* NbTa3C4 in Cmmm: Ziman's formula (on r²SCAN's electron-phonon coupling, with PBEsol's spin-orbit correction) d ln ρ_e-ph/dT at T = 300 K (r2SCAN, SOC-corrected where applicable) 0.393 % per K
* InTc2Hf3 in P4/mmm: Ziman's formula (on r²SCAN's electron-phonon coupling, with PBEsol's spin-orbit correction) d ln ρ_e-ph/dT at T = 300 K (r2SCAN, SOC-corrected where applicable) 0.361 % per K